First-principles data

[GLLB-SC] Sc₂Ge₂S₅ (P3̄m1): mean electron effective mass = 0.41 m_e
[rVV10] magnesium monoxide: mean electron effective mass = 0.34 m_e
[LAK] Al₂B₃N₃P₂ (Cm), under 5 GPa pressure (remark: doubtful): mean electron effective mass = 0.49 m_e
[rev-vdW-DF2] h-boron nitride, under biaxial strain of -1.5% in the (0001) plane: mean electron effective mass = 0.53 m_e
[DFT-r2SCAN] In₄Ga₂P₃As₃ (Cm): mean electron effective mass = 0.05 m_e
[DFT-PBE] HfSnS₄ (I4₁/a) (remark: doubtful: the gap is so narrow that the bands may be inverted): mean electron effective mass = 0.20 m_e
[LDA+U] barium metastannate (I4/m), using the BaTiO₃ cell parameters: mean electron effective mass = 0.33 m_e; vs lab value: BaSnO3 (Pm-3m): electron mass 0.4 m_e (film, 298 K, La-doped, epitaxial on (001) SrTiO3, from thermopower vs carrier density)
[DFT (LDA)] Zn2ScAl3O8 (Cm): mean electron effective mass = 0.33 m_e
[DFT-r2SCAN] Zn8S5Se3 (P3m1), +2% uniaxial strain along [1-100], other dimensions held: mean electron effective mass = 0.17 m_e
[rev-vdW-DF2] Mo₂S₃Se (Imm2) (remark: doubtful): mean electron effective mass = 0.59 m_e
[DFT-PBE] BaSrHfZrO₆ (Pmmm), [001], [010] shear strain component = +0.75% (remark: doubtful: the cells may differ in a second way, such as a distortion that only some of them made, so their differences needn't come from the stated change): mean electron effective mass = 0.48 m_e
[r2SCAN+rVV10] Pb3ZrHf2O9 (Pmm2): mean electron effective mass = 0.32 m_e
[DFT-PBE] NaAsF4 (Cmmm): mean electron effective mass = 1.11 m_e
[GFN1-xTB (tight binding)] ZrSi₅N₈ (R3̄m) (remark: doubtful): mean electron effective mass = 2.59 m_e
[GFN1-xTB (tight binding)] α-trisilicon tetranitride, [11̄00], [0001] shear strain component = +4.5%: mean electron effective mass = 0.88 m_e; vs lab value: Si3N4 (amorphous): electron mass 0.5 m_e (film, approximate value)
[DFT-PBEsol] GaAlAs₂ (Cm), uniaxially strained by +0.8% along [100]: mean electron effective mass = 0.07 m_e